According to r2SCAN+D4, a two-dimensional structure of monoclinic AsCuF5 (C2/c, No. 15) (1-layer-thick film) (remark: not the ground state; doubtful) has a mean electron mass of 1.82 electron masses. At the r2SCAN+D3(BJ) level, BiSbSe2Te (P21/m) shows a mean electron mass of 0.15 electron masses. According to BEEF-vdW, orthorhombic CdCu2S2Se2Si (Fmm2, No. 42) has a mean electron mass of 0.15 electron masses. According to r²SCAN, orthorhombic BiO8SbSc2 (Cmmm, No. 65) has a mean electron mass of 0.32 electron masses.